NaMnI4 (No. 12) by r2SCAN+U+rVV10 → energy of formation -0.8 eV per atom
Ba5Zn3 (No. 123) by r2SCAN+rVV10 → unscreened plasma energy of free electrons 3.37 eV, least unscreened plasma energy over polarisations 2.60 eV, lowest plasmon 7.65 eV, plasmonic quality −ε1/ε2 at 633 nm 0.56, sunlight absorbed by an opaque piece 41 %, daylight through a 10 nm film 39 %